Relaxed structures from a DFT study of Mn at the coincidence interface of Mo(110) with TiN(001)

They can include metastable forms and reference structures, such as a clean host or a free molecule. Learned potentials proposed many of the starting structures, and made any amorphous part.

A periodic cell (MnMo69N40Ti40, net moment 2.6 μB), relaxed in r2SCAN with the first 32 atoms held:
150
Lattice="8.1857 0 0 1.819 10.29 0 0 0 22.2019" pbc="T T T"
N 4.09 0.006 18.455
N 6.087 2.063 18.514
N 3.911 8.24 18.514
N 8.182 0.006 18.633
Ti 6.169 0.065 18.627
Ti 4.034 2.012 18.583
Ti 6.021 4.099 18.626
Ti 3.978 6.204 18.626
Ti 5.964 8.291 18.583
Ti 3.829 10.238 18.627
N 2.019 2.012 18.674
Ti 8.172 2.114 18.725
N 4.009 4.093 18.707
N 8.087 4.115 18.713
Ti 1.993 4.153 18.685
N 1.911 6.188 18.713
N 5.989 6.21 18.707
Ti 8.005 6.15 18.685
Ti 1.826 8.189 18.725
N 7.979 8.291 18.674
Mo 4.085 3.926 20.912
Mo 5.914 6.377 20.912
Mo 2.296 1.406 21.02
Mo 7.702 8.897 21.02
Mo 7.676 1.219 21.227
Mo 5.025 1.287 21.184
Mo 6.89 3.856 21.203
Mo 3.109 6.447 21.203
Mo 4.973 9.016 21.184
Mo 2.322 9.084 21.227
Mo 1.296 3.853 21.275
Mo 8.702 6.45 21.275
Mo 4.088 0.007 1.071
Mo 3.175 2.604 1.119
Mo 5.878 2.582 1.105
Mo 4.998 5.149 1.102
Mo 4.116 7.722 1.105
Mo 6.82 7.696 1.117
Mo 1.366 0.046 1.166
Mo 0.455 2.554 1.18
Mo 2.301 5.143 1.159
Mo 7.694 5.158 1.158
Mo 9.539 7.748 1.178
Mo 8.625 10.256 1.164
Mo 2.282 1.291 3.365
Mo 4.989 1.297 3.368
Mo 7.711 1.296 3.38
Mo 1.358 3.861 3.379
Mo 4.095 3.863 3.37
Mo 6.803 3.867 3.373
Mo 3.183 6.435 3.367
Mo 5.898 6.437 3.368
Mo 8.632 6.44 3.377
Mo 2.278 9.01 3.377
Mo 5.002 9.006 3.364
Mo 7.707 9.015 3.362
Mo 1.363 0.011 5.595
Mo 4.083 0.007 5.582
Mo 6.805 0.003 5.595
Mo 3.184 2.588 5.619
Mo 5.899 2.58 5.601
Mo 8.638 2.579 5.588
Mo 2.274 5.149 5.593
Mo 4.986 5.148 5.621
Mo 7.713 5.142 5.596
Mo 4.088 7.723 5.58
Mo 6.804 7.713 5.61
Mo 9.531 7.724 5.583
Mo 2.281 1.299 7.802
Mo 7.723 1.275 7.809
Mo 1.326 3.833 7.818
Mo 6.854 3.893 7.809
Mo 3.109 6.422 7.791
Mo 5.897 6.432 7.826
Mo 8.65 6.482 7.812
Mo 2.26 9.037 7.802
Mo 4.959 8.972 7.847
Mo 7.707 9.01 7.796
Mo 5.021 1.323 7.856
Mo 4.111 3.902 7.893
Mo 6.41 0.129 9.963
Mo 3.713 2.046 9.999
Mo 8.34 2.428 9.999
Mo 1.654 7.868 9.998
Mo 6.262 8.235 10.023
Mo 3.606 10.152 9.959
Mo 2.138 4.544 10.097
Mo 7.875 5.769 10.086
Mo 4.264 6.266 10.076
Mn 5.851 4.007 10.185
Ti 4.094 0.005 12.039
Ti 0.004 0.004 12.098
Ti 2.005 2.084 12.103
Ti 6.092 2.056 12.114
Ti 3.917 8.239 12.104
Ti 8.01 8.218 12.116
N 2.037 0.001 12.162
N 6.155 0.008 12.162
N 4.036 2.053 12.179
N 8.155 2.073 12.187
Ti 4.011 4.127 12.212
N 6.04 4.101 12.232
Ti 8.099 4.113 12.213
Ti 1.913 6.187 12.203
N 3.973 6.195 12.245
Ti 6.01 6.166 12.213
N 1.859 8.225 12.19
N 5.978 8.248 12.195
N 1.968 4.139 12.261
N 8.045 6.162 12.262
N 4.094 0.006 14.234
N 0.001 0.005 14.278
Ti 2.042 0 14.269
Ti 6.145 0.009 14.271
N 2.001 2.061 14.305
Ti 4.043 2.05 14.284
N 6.096 2.058 14.272
Ti 8.146 2.061 14.291
Ti 6.043 4.111 14.344
Ti 3.964 6.19 14.332
Ti 1.861 8.238 14.295
N 3.912 8.24 14.276
N 8.006 8.238 14.309
Ti 5.963 8.251 14.29
Ti 1.964 4.123 14.35
N 4.002 4.121 14.35
N 8.096 4.12 14.355
N 1.913 6.179 14.353
N 6.005 6.181 14.351
Ti 8.044 6.177 14.358
N 2.042 0.007 16.44
Ti 4.09 0.007 16.437
N 6.141 0.005 16.44
N 4.045 2.06 16.444
N 5.957 8.242 16.447
Ti 8.185 0.005 16.48
Ti 1.99 2.054 16.51
Ti 6.103 2.052 16.456
N 8.142 2.058 16.48
N 1.952 4.118 16.525
Ti 3.994 4.115 16.528
N 6.05 4.121 16.495
Ti 8.102 4.11 16.507
Ti 1.902 6.191 16.508
N 3.953 6.18 16.493
Ti 6.007 6.187 16.527
N 8.051 6.183 16.527
N 1.86 8.244 16.481
Ti 8.013 8.248 16.509
Ti 3.898 8.25 16.458

A periodic cell (MnMo69N40Ti40, net moment 2.9 μB), relaxed in r2SCAN with the first 32 atoms held:
150
Lattice="8.1857 0 0 1.819 10.29 0 0 0 22.2019" pbc="T T T"
N 4.09 0.006 18.455
N 6.087 2.063 18.514
N 3.911 8.24 18.514
N 8.182 0.006 18.633
Ti 6.169 0.065 18.627
Ti 4.034 2.012 18.583
Ti 6.021 4.099 18.626
Ti 3.978 6.204 18.626
Ti 5.964 8.291 18.583
Ti 3.829 10.238 18.627
N 2.019 2.012 18.674
Ti 8.172 2.114 18.725
N 4.009 4.093 18.707
N 8.087 4.115 18.713
Ti 1.993 4.153 18.685
N 1.911 6.188 18.713
N 5.989 6.21 18.707
Ti 8.005 6.15 18.685
Ti 1.826 8.189 18.725
N 7.979 8.291 18.674
Mo 4.085 3.926 20.912
Mo 5.914 6.377 20.912
Mo 2.296 1.406 21.02
Mo 7.702 8.897 21.02
Mo 7.676 1.219 21.227
Mo 5.025 1.287 21.184
Mo 6.89 3.856 21.203
Mo 3.109 6.447 21.203
Mo 4.973 9.016 21.184
Mo 2.322 9.084 21.227
Mo 1.296 3.853 21.275
Mo 8.702 6.45 21.275
Mo 4.091 0.004 1.072
Mo 3.179 2.6 1.117
Mo 5.883 2.577 1.104
Mo 5.001 5.147 1.101
Mo 4.119 7.72 1.102
Mo 6.822 7.694 1.117
Mo 1.369 0.043 1.166
Mo 0.459 2.549 1.177
Mo 2.304 5.141 1.156
Mo 7.697 5.154 1.156
Mo 9.541 7.746 1.177
Mo 8.629 10.253 1.163
Mo 2.289 1.283 3.362
Mo 4.997 1.288 3.365
Mo 7.718 1.287 3.383
Mo 1.365 3.855 3.371
Mo 4.103 3.855 3.363
Mo 6.815 3.857 3.366
Mo 3.19 6.43 3.365
Mo 5.904 6.431 3.359
Mo 8.639 6.436 3.37
Mo 2.284 9.004 3.377
Mo 5.009 9.001 3.363
Mo 7.714 9.011 3.363
Mo 4.096 0.004 5.586
Mo 0.462 2.561 5.583
Mo 3.191 2.574 5.611
Mo 5.903 2.563 5.597
Mo 2.279 5.143 5.578
Mo 5.005 5.143 5.602
Mo 7.726 5.139 5.582
Mo 4.101 7.715 5.58
Mo 6.818 7.711 5.601
Mo 9.543 7.719 5.579
Mo 3.192 10.285 5.598
Mo 8.634 10.281 5.604
Mo 2.291 1.282 7.798
Mo 7.74 1.252 7.822
Mo 1.35 3.824 7.809
Mo 4.1 3.885 7.834
Mo 6.895 3.862 7.786
Mo 3.117 6.42 7.774
Mo 5.912 6.391 7.835
Mo 8.665 6.463 7.807
Mo 4.98 8.947 7.848
Mo 2.281 9.023 7.808
Mo 7.713 8.986 7.794
Mo 5.021 1.338 7.871
Mn 6.327 0.082 10.048
Mo 3.697 2.076 10.033
Mo 8.374 2.461 9.973
Mo 1.655 7.861 9.997
Mo 6.241 8.258 10.036
Mo 3.655 10.146 9.968
Mo 5.736 4.045 10.086
Mo 2.183 4.537 10.081
Mo 7.781 5.823 10.094
Mo 4.275 6.29 10.073
Ti 4.082 0.008 12.083
N 6.148 0.02 12.128
Ti 8.178 0.013 12.119
Ti 1.985 2.087 12.127
Ti 6.086 2.066 12.146
Ti 3.904 8.249 12.133
Ti 8 8.223 12.136
N 2.024 0.008 12.168
N 4.02 2.056 12.187
N 8.139 2.079 12.156
Ti 3.986 4.144 12.209
Ti 8.093 4.121 12.193
Ti 1.894 6.194 12.195
Ti 6 6.175 12.208
N 1.848 8.231 12.18
N 5.966 8.252 12.207
N 1.953 4.148 12.261
N 6.031 4.105 12.251
N 3.958 6.209 12.253
N 8.033 6.167 12.269
N 4.086 0.01 14.243
Ti 2.035 0.005 14.272
Ti 6.138 0.012 14.284
N 8.181 0.01 14.274
N 1.992 2.067 14.31
Ti 4.038 2.055 14.283
N 6.088 2.065 14.277
Ti 8.136 2.067 14.282
Ti 6.034 4.114 14.342
N 8.087 4.124 14.349
Ti 3.955 6.197 14.348
Ti 1.853 8.244 14.29
N 3.904 8.246 14.285
N 7.999 8.242 14.313
Ti 5.957 8.255 14.295
Ti 1.955 4.131 14.361
N 3.994 4.125 14.354
N 1.904 6.185 14.352
N 5.997 6.184 14.357
Ti 8.037 6.179 14.361
N 2.038 0.009 16.443
Ti 4.088 0.009 16.436
N 6.139 0.008 16.446
N 4.04 2.064 16.448
N 5.954 8.243 16.449
Ti 8.181 0.009 16.48
Ti 1.985 2.057 16.509
Ti 6.1 2.056 16.452
N 8.139 2.061 16.477
N 1.947 4.121 16.528
Ti 3.991 4.117 16.528
N 6.046 4.125 16.496
Ti 8.098 4.111 16.507
Ti 1.897 6.192 16.511
N 3.948 6.182 16.497
Ti 6.005 6.188 16.534
N 8.047 6.185 16.529
N 1.856 8.246 16.48
Ti 3.894 8.251 16.457
Ti 8.01 8.25 16.509

A periodic cell (MnMo69N40Ti40, net moment 3 μB), relaxed in r2SCAN with the first 32 atoms held:
150
Lattice="8.1857 0 0 1.819 10.29 0 0 0 22.2019" pbc="T T T"
N 4.09 0.006 18.455
N 6.087 2.063 18.514
N 3.911 8.24 18.514
N 8.182 0.006 18.633
Ti 6.169 0.065 18.627
Ti 4.034 2.012 18.583
Ti 6.021 4.099 18.626
Ti 3.978 6.204 18.626
Ti 5.964 8.291 18.583
Ti 3.829 10.238 18.627
N 2.019 2.012 18.674
Ti 8.172 2.114 18.725
N 4.009 4.093 18.707
N 8.087 4.115 18.713
Ti 1.993 4.153 18.685
N 1.911 6.188 18.713
N 5.989 6.21 18.707
Ti 8.005 6.15 18.685
Ti 1.826 8.189 18.725
N 7.979 8.291 18.674
Mo 4.085 3.926 20.912
Mo 5.914 6.377 20.912
Mo 2.296 1.406 21.02
Mo 7.702 8.897 21.02
Mo 7.676 1.219 21.227
Mo 5.025 1.287 21.184
Mo 6.89 3.856 21.203
Mo 3.109 6.447 21.203
Mo 4.973 9.016 21.184
Mo 2.322 9.084 21.227
Mo 1.296 3.853 21.275
Mo 8.702 6.45 21.275
Mo 4.092 0.007 1.069
Mo 3.177 2.605 1.119
Mo 5.882 2.582 1.104
Mo 4.999 5.151 1.099
Mo 4.118 7.724 1.104
Mo 6.821 7.698 1.118
Mo 1.37 0.047 1.163
Mo 0.458 2.555 1.176
Mo 2.303 5.146 1.156
Mo 7.696 5.159 1.155
Mo 9.541 7.75 1.177
Mo 8.629 10.257 1.163
Mo 2.288 1.291 3.357
Mo 4.995 1.296 3.363
Mo 7.719 1.293 3.379
Mo 1.359 3.865 3.373
Mo 4.098 3.868 3.363
Mo 6.808 3.866 3.364
Mo 3.189 6.437 3.364
Mo 5.904 6.441 3.362
Mo 8.638 6.443 3.376
Mo 2.282 9.009 3.378
Mo 5.003 9.011 3.366
Mo 7.712 9.018 3.361
Mo 1.365 0.009 5.597
Mo 4.091 0.007 5.581
Mo 6.807 0.006 5.598
Mo 0.463 2.576 5.582
Mo 3.185 2.582 5.604
Mo 5.907 2.581 5.581
Mo 2.279 5.158 5.586
Mo 4.999 5.156 5.605
Mo 7.723 5.155 5.585
Mo 4.098 7.719 5.581
Mo 6.811 7.723 5.609
Mo 9.536 7.733 5.581
Mo 2.293 1.304 7.803
Mo 7.732 1.265 7.812
Mo 1.343 3.836 7.813
Mo 4.094 3.898 7.83
Mo 6.892 3.869 7.778
Mo 3.11 6.422 7.782
Mo 5.904 6.417 7.832
Mo 8.653 6.467 7.813
Mo 2.273 9.043 7.783
Mo 7.707 9.004 7.816
Mo 5.031 1.348 7.856
Mo 4.952 8.965 7.851
Mo 6.367 0.169 9.956
Mo 3.734 2.03 10.04
Mo 8.381 2.419 10.004
Mn 1.664 7.905 10.029
Mo 6.237 8.258 10.03
Mo 3.615 10.183 9.955
Mo 5.729 4.021 10.067
Mo 2.214 4.494 10.101
Mo 7.797 5.735 10.064
Mo 4.271 6.253 10.085
Ti 4.095 0.003 12.055
Ti 8.183 0.008 12.111
Ti 2 2.081 12.129
Ti 6.093 2.058 12.127
N 1.854 8.219 12.14
Ti 8.011 8.216 12.141
N 2.031 0.005 12.165
N 6.152 0.01 12.164
N 4.032 2.049 12.206
N 8.152 2.076 12.187
Ti 4 4.131 12.215
N 6.041 4.096 12.25
Ti 8.103 4.114 12.195
Ti 1.898 6.193 12.222
N 3.967 6.206 12.239
Ti 6.012 6.168 12.204
N 8.043 6.16 12.238
Ti 3.915 8.248 12.153
N 5.977 8.248 12.201
N 1.965 4.142 12.264
N 4.093 0.005 14.244
Ti 2.04 0 14.274
Ti 6.143 0.01 14.27
N 8.184 0.005 14.279
Ti 4.042 2.049 14.296
N 1.997 2.063 14.315
N 6.094 2.059 14.282
Ti 8.144 2.062 14.297
Ti 6.042 4.108 14.346
Ti 3.961 6.194 14.331
Ti 8.042 6.176 14.348
Ti 1.859 8.242 14.309
N 3.909 8.242 14.282
N 8.003 8.238 14.306
Ti 5.961 8.252 14.294
Ti 1.962 4.126 14.355
N 4 4.122 14.356
N 8.094 4.122 14.35
N 1.91 6.178 14.351
N 6.003 6.181 14.35
N 2.041 0.007 16.444
Ti 4.09 0.007 16.44
N 6.141 0.005 16.441
N 5.957 8.241 16.45
Ti 8.183 0.006 16.479
Ti 1.988 2.055 16.512
N 4.044 2.061 16.45
Ti 6.102 2.054 16.458
N 8.142 2.059 16.483
N 1.951 4.118 16.528
Ti 3.994 4.116 16.53
N 6.05 4.122 16.497
Ti 8.101 4.111 16.508
Ti 1.9 6.19 16.503
N 3.952 6.179 16.494
Ti 6.007 6.186 16.53
N 8.049 6.183 16.524
N 1.857 8.242 16.489
Ti 3.896 8.248 16.45
Ti 8.012 8.248 16.503

A slab (MnMo69N40Ti40, net moment 3.7 μB), relaxed in r2SCAN with the first 32 atoms held:
150
Lattice="8.1857 0 0 1.819 10.29 0 0 0 33.25" pbc="T T F"
N 4.089 0.005 12.863
N 6.086 2.062 12.922
N 3.911 8.238 12.922
N 8.182 0.005 13.041
Ti 6.168 0.064 13.035
Ti 4.034 2.011 12.991
Ti 6.02 4.098 13.034
Ti 3.977 6.202 13.034
Ti 5.963 8.289 12.991
Ti 3.829 10.236 13.035
N 2.019 2.01 13.082
Ti 8.172 2.113 13.133
N 4.009 4.092 13.115
N 8.086 4.113 13.121
Ti 1.993 4.152 13.093
Ti 8.005 6.148 13.093
N 1.911 6.187 13.121
N 5.988 6.208 13.115
Ti 1.825 8.187 13.133
N 7.979 8.29 13.082
Mo 4.084 3.924 15.32
Mo 5.913 6.376 15.32
Mo 2.296 1.404 15.428
Mo 7.701 8.896 15.428
Mo 7.676 1.217 15.636
Mo 5.024 1.285 15.592
Mo 6.889 3.854 15.612
Mo 3.108 6.446 15.612
Mo 4.973 9.015 15.592
Mo 2.321 9.083 15.636
Mo 1.295 3.851 15.683
Mo 8.702 6.449 15.683
N 2.042 0.005 6.499
N 6.136 0.005 6.499
N 4.043 2.067 6.505
N 8.138 2.067 6.509
N 1.952 4.123 6.532
N 6.045 4.124 6.524
N 3.952 6.176 6.524
N 8.045 6.177 6.532
N 1.859 8.233 6.509
N 5.954 8.233 6.505
Ti 4.089 0.005 6.67
Ti 8.182 0.005 6.69
Ti 1.997 2.068 6.703
Ti 6.091 2.069 6.686
Ti 3.998 4.125 6.713
Ti 8.091 4.125 6.714
Ti 1.906 6.175 6.714
Ti 5.999 6.175 6.713
Ti 3.906 8.23 6.685
Ti 8 8.232 6.703
Ti 2.038 0.004 8.713
N 4.089 0.005 8.677
Ti 6.14 0.005 8.713
N 8.182 0.005 8.716
N 1.997 2.065 8.735
Ti 4.042 2.066 8.723
N 6.092 2.065 8.701
Ti 8.14 2.064 8.722
Ti 1.952 4.121 8.746
Ti 6.044 4.125 8.739
N 8.092 4.122 8.747
N 1.906 6.178 8.747
Ti 3.953 6.175 8.739
Ti 8.045 6.179 8.746
Ti 1.857 8.236 8.722
N 3.905 8.235 8.701
Ti 5.955 8.234 8.722
N 8 8.235 8.736
N 3.998 4.122 8.752
N 5.999 6.178 8.752
Ti 4.089 0.005 10.83
Ti 6.102 2.06 10.843
Ti 3.895 8.24 10.843
N 2.038 0.005 10.872
N 6.14 0.005 10.872
Ti 8.182 0.005 10.861
Ti 1.989 2.057 10.878
N 4.042 2.064 10.872
N 8.141 2.062 10.905
N 1.95 4.12 10.932
Ti 3.994 4.117 10.909
N 6.047 4.125 10.903
Ti 8.098 4.113 10.885
Ti 1.9 6.186 10.885
N 3.951 6.176 10.903
Ti 6.003 6.183 10.909
N 8.047 6.18 10.932
N 1.856 8.238 10.905
N 5.956 8.236 10.872
Ti 8.008 8.243 10.879
Mo 4.09 0.005 17.676
Mo 3.177 2.601 17.728
Mo 5.878 2.582 17.708
Mo 4.998 5.152 17.71
Mo 4.118 7.721 17.713
Mo 6.821 7.702 17.728
Mo 1.369 0.044 17.774
Mo 0.459 2.552 17.791
Mo 2.303 5.144 17.767
Mo 7.693 5.158 17.766
Mo 9.537 7.749 17.791
Mo 8.631 10.256 17.777
Mo 2.295 1.281 19.973
Mo 4.997 1.294 19.981
Mo 7.709 1.294 19.977
Mo 1.356 3.861 19.976
Mo 4.101 3.86 19.969
Mo 6.815 3.869 19.974
Mo 3.182 6.435 19.974
Mo 5.897 6.443 19.976
Mo 8.639 6.445 19.973
Mo 2.287 9.012 19.987
Mo 5.003 9.007 19.978
Mo 7.704 9.017 19.981
Mo 1.357 0.013 22.211
Mo 4.086 0.011 22.246
Mo 6.824 0.001 22.209
Mo 0.464 2.576 22.191
Mo 3.176 2.586 22.207
Mo 5.886 2.559 22.209
Mo 7.716 5.146 22.191
Mo 2.272 5.163 22.185
Mo 5 5.152 22.19
Mo 4.119 7.748 22.209
Mo 6.825 7.714 22.211
Mo 9.538 7.72 22.2
Mo 7.7 1.324 24.429
Mo 4.102 3.842 24.429
Mo 1.341 3.871 24.405
Mo 6.83 3.869 24.373
Mo 3.163 6.426 24.368
Mo 2.316 8.986 24.422
Mo 7.732 9.049 24.415
Mo 2.274 1.266 24.457
Mo 4.985 1.324 24.468
Mo 5.855 6.436 24.462
Mo 8.633 6.466 24.458
Mo 5.035 8.97 24.474
Mo 3.022 2.621 26.523
Mo 8.634 2.658 26.52
Mo 2.369 5.119 26.549
Mo 7.694 5.181 26.543
Mo 1.475 7.679 26.488
Mo 8.817 10.205 26.525
Mo 1.162 0.079 26.552
Mn 6.915 7.846 26.635
Mo 5.433 4.069 26.734
Mo 4.593 6.32 26.743

A slab (MnMo69N40Ti40, net moment 3.8 μB), relaxed in r2SCAN with the first 32 atoms held:
150
Lattice="8.1857 0 0 1.819 10.29 0 0 0 33.25" pbc="T T F"
N 4.089 0.005 12.863
N 6.086 2.062 12.922
N 3.911 8.238 12.922
N 8.182 0.005 13.041
Ti 6.168 0.064 13.035
Ti 4.034 2.011 12.991
Ti 6.02 4.098 13.034
Ti 3.977 6.202 13.034
Ti 5.963 8.289 12.991
Ti 3.829 10.236 13.035
N 2.019 2.01 13.082
Ti 8.172 2.113 13.133
N 4.009 4.092 13.115
N 8.086 4.113 13.121
Ti 1.993 4.152 13.093
Ti 8.005 6.148 13.093
N 1.911 6.187 13.121
N 5.988 6.208 13.115
Ti 1.825 8.187 13.133
N 7.979 8.29 13.082
Mo 4.084 3.924 15.32
Mo 5.913 6.376 15.32
Mo 2.296 1.404 15.428
Mo 7.701 8.896 15.428
Mo 7.676 1.217 15.636
Mo 5.024 1.285 15.592
Mo 6.889 3.854 15.612
Mo 3.108 6.446 15.612
Mo 4.973 9.015 15.592
Mo 2.321 9.083 15.636
Mo 1.295 3.851 15.683
Mo 8.702 6.449 15.683
N 2.042 0.005 6.498
N 6.136 0.005 6.498
N 4.043 2.067 6.505
N 8.138 2.067 6.509
N 1.952 4.123 6.532
N 6.045 4.124 6.524
N 3.952 6.176 6.524
N 8.045 6.177 6.532
N 1.859 8.233 6.509
N 5.954 8.233 6.505
Ti 4.089 0.005 6.669
Ti 8.182 0.005 6.69
Ti 1.997 2.068 6.703
Ti 6.091 2.07 6.685
Ti 3.998 4.125 6.712
Ti 8.091 4.125 6.714
Ti 1.906 6.175 6.714
Ti 5.999 6.176 6.712
Ti 3.906 8.231 6.685
Ti 8 8.232 6.703
Ti 2.038 0.005 8.713
N 4.089 0.005 8.676
Ti 6.14 0.005 8.713
N 8.182 0.005 8.716
N 1.997 2.065 8.735
Ti 4.042 2.066 8.722
N 6.092 2.065 8.701
Ti 8.14 2.064 8.722
Ti 1.952 4.121 8.746
Ti 6.044 4.125 8.739
N 8.092 4.122 8.747
N 1.906 6.178 8.747
Ti 3.953 6.175 8.739
Ti 8.045 6.179 8.746
Ti 1.857 8.236 8.722
N 3.905 8.235 8.701
Ti 5.955 8.234 8.722
N 8.001 8.235 8.735
N 3.998 4.122 8.751
N 6 6.178 8.751
Ti 4.089 0.005 10.83
Ti 6.102 2.06 10.843
Ti 3.895 8.24 10.843
N 2.038 0.005 10.872
N 6.14 0.005 10.872
Ti 8.182 0.005 10.861
Ti 1.989 2.057 10.879
N 4.042 2.064 10.872
N 8.141 2.062 10.904
N 1.951 4.12 10.932
Ti 3.994 4.117 10.908
N 6.047 4.125 10.903
Ti 8.098 4.114 10.886
Ti 1.9 6.186 10.885
N 3.951 6.176 10.903
Ti 6.003 6.183 10.907
N 8.047 6.18 10.932
N 1.856 8.238 10.904
N 5.956 8.236 10.872
Ti 8.008 8.243 10.879
Mo 4.089 0.007 17.671
Mo 3.176 2.604 17.73
Mo 5.881 2.584 17.71
Mo 5 5.152 17.712
Mo 4.119 7.719 17.713
Mo 6.821 7.698 17.725
Mo 1.367 0.047 17.778
Mo 0.458 2.553 17.784
Mo 2.302 5.144 17.772
Mo 7.698 5.157 17.773
Mo 9.541 7.749 17.788
Mo 8.631 10.255 17.782
Mo 2.288 1.286 19.968
Mo 4.993 1.296 19.979
Mo 7.709 1.297 19.983
Mo 1.358 3.864 19.986
Mo 4.105 3.858 19.976
Mo 6.816 3.864 19.974
Mo 3.184 6.433 19.966
Mo 5.899 6.439 19.976
Mo 8.633 6.445 19.979
Mo 2.289 9.002 19.983
Mo 5.005 9.004 19.973
Mo 7.708 9.019 19.964
Mo 1.365 0.017 22.2
Mo 4.101 0.015 22.228
Mo 3.174 2.586 22.199
Mo 5.901 2.564 22.23
Mo 8.635 2.576 22.211
Mo 4.992 5.144 22.203
Mo 7.71 5.136 22.2
Mo 2.276 5.158 22.185
Mo 4.107 7.737 22.208
Mo 6.822 7.726 22.215
Mo 9.543 7.723 22.198
Mo 8.644 10.288 22.197
Mo 2.287 1.277 24.438
Mo 5.003 1.288 24.402
Mo 7.716 1.3 24.443
Mo 4.086 3.843 24.416
Mo 1.345 3.866 24.387
Mo 3.212 6.434 24.45
Mo 5.925 6.436 24.426
Mo 8.649 6.428 24.427
Mo 2.277 9.009 24.392
Mo 6.795 3.871 24.48
Mo 4.998 9.031 24.466
Mo 7.701 9.026 24.454
Mo 3.007 2.74 26.542
Mo 2.269 5.141 26.545
Mo 7.854 5.177 26.499
Mo 6.788 7.623 26.499
Mo 4.01 7.741 26.504
Mo 1.278 0.02 26.558
Mo 0.561 2.569 26.555
Mo 9.516 7.785 26.567
Mo 8.848 10.163 26.574
Mn 5.057 5.114 26.676

A slab (MnMo69N40Ti40, net moment 4 μB), relaxed in r2SCAN with the first 32 atoms held:
150
Lattice="8.1857 0 0 1.819 10.29 0 0 0 33.25" pbc="T T F"
N 4.089 0.005 12.863
N 6.086 2.062 12.922
N 3.911 8.238 12.922
N 8.182 0.005 13.041
Ti 6.168 0.064 13.035
Ti 4.034 2.011 12.991
Ti 6.02 4.098 13.034
Ti 3.977 6.202 13.034
Ti 5.963 8.289 12.991
Ti 3.829 10.236 13.035
N 2.019 2.01 13.082
Ti 8.172 2.113 13.133
N 4.009 4.092 13.115
N 8.086 4.113 13.121
Ti 1.993 4.152 13.093
Ti 8.005 6.148 13.093
N 1.911 6.187 13.121
N 5.988 6.208 13.115
Ti 1.825 8.187 13.133
N 7.979 8.29 13.082
Mo 4.084 3.924 15.32
Mo 5.913 6.376 15.32
Mo 2.296 1.404 15.428
Mo 7.701 8.896 15.428
Mo 7.676 1.217 15.636
Mo 5.024 1.285 15.592
Mo 6.889 3.854 15.612
Mo 3.108 6.446 15.612
Mo 4.973 9.015 15.592
Mo 2.321 9.083 15.636
Mo 1.295 3.851 15.683
Mo 8.702 6.449 15.683
N 2.042 0.005 6.499
N 6.136 0.005 6.499
N 4.043 2.067 6.505
N 8.138 2.067 6.509
N 1.952 4.123 6.532
N 6.045 4.124 6.524
N 3.952 6.176 6.524
N 8.045 6.177 6.532
N 1.859 8.233 6.509
N 5.954 8.233 6.506
Ti 4.089 0.005 6.67
Ti 8.182 0.005 6.69
Ti 1.997 2.068 6.703
Ti 6.091 2.07 6.686
Ti 3.998 4.125 6.713
Ti 8.091 4.125 6.714
Ti 1.906 6.175 6.714
Ti 5.999 6.176 6.713
Ti 3.906 8.23 6.686
Ti 8 8.232 6.703
Ti 2.038 0.005 8.714
N 4.089 0.005 8.677
Ti 6.14 0.006 8.714
N 8.182 0.005 8.716
N 1.997 2.065 8.735
Ti 4.042 2.066 8.722
N 6.092 2.065 8.701
Ti 8.14 2.064 8.722
Ti 1.952 4.121 8.747
Ti 6.044 4.125 8.74
N 8.092 4.122 8.747
N 1.906 6.178 8.747
Ti 3.953 6.175 8.739
Ti 8.045 6.179 8.747
Ti 1.857 8.236 8.722
N 3.905 8.235 8.701
Ti 5.955 8.234 8.723
N 8 8.235 8.735
N 3.998 4.122 8.752
N 6 6.178 8.752
Ti 4.089 0.005 10.83
Ti 6.102 2.06 10.843
Ti 3.895 8.24 10.843
N 2.038 0.005 10.872
N 6.14 0.005 10.872
Ti 8.182 0.005 10.861
Ti 1.989 2.057 10.879
N 4.042 2.064 10.872
N 8.141 2.062 10.905
N 1.95 4.12 10.932
Ti 3.994 4.117 10.909
N 6.046 4.125 10.904
Ti 8.098 4.114 10.885
Ti 1.9 6.187 10.885
N 3.951 6.176 10.903
Ti 6.003 6.183 10.908
N 8.047 6.18 10.932
N 1.856 8.238 10.904
N 5.956 8.236 10.872
Ti 8.008 8.243 10.878
Mo 4.088 0.004 17.677
Mo 3.178 2.598 17.725
Mo 5.878 2.579 17.712
Mo 5 5.151 17.714
Mo 4.117 7.721 17.711
Mo 6.82 7.701 17.727
Mo 1.367 0.043 17.78
Mo 0.459 2.551 17.789
Mo 2.304 5.144 17.77
Mo 7.692 5.155 17.765
Mo 9.538 7.748 17.789
Mo 8.63 10.256 17.779
Mo 2.292 1.284 19.971
Mo 4.997 1.294 19.978
Mo 7.708 1.286 19.991
Mo 1.358 3.859 19.968
Mo 4.101 3.855 19.975
Mo 6.819 3.864 19.975
Mo 3.179 6.434 19.975
Mo 5.893 6.437 19.969
Mo 8.636 6.445 19.978
Mo 2.289 9.008 19.983
Mo 5.006 9.003 19.983
Mo 7.703 9.015 19.979
Mo 4.093 0.013 22.242
Mo 0.465 2.576 22.196
Mo 3.177 2.591 22.203
Mo 5.882 2.553 22.221
Mo 7.717 5.136 22.182
Mo 2.28 5.158 22.182
Mo 5.003 5.151 22.191
Mo 4.105 7.742 22.218
Mo 6.821 7.713 22.216
Mo 9.532 7.72 22.202
Mo 3.175 10.288 22.209
Mo 8.643 10.285 22.209
Mo 2.298 1.275 24.419
Mo 7.715 1.313 24.418
Mo 1.337 3.864 24.429
Mo 6.82 3.884 24.383
Mo 3.173 6.409 24.374
Mo 5.897 6.432 24.447
Mo 8.664 6.426 24.425
Mo 7.689 9.022 24.43
Mo 5.032 1.291 24.473
Mo 4.102 3.856 24.457
Mo 2.272 9.004 24.465
Mo 4.963 8.969 24.494
Mo 1.525 0.006 26.376
Mo 2.997 2.568 26.532
Mo 8.604 2.611 26.475
Mo 1.39 7.611 26.483
Mo 6.991 7.74 26.497
Mo 2.33 5.08 26.582
Mo 7.638 5.167 26.559
Mn 6.866 0.006 26.65
Mo 5.392 4.003 26.778
Mo 4.59 6.263 26.753
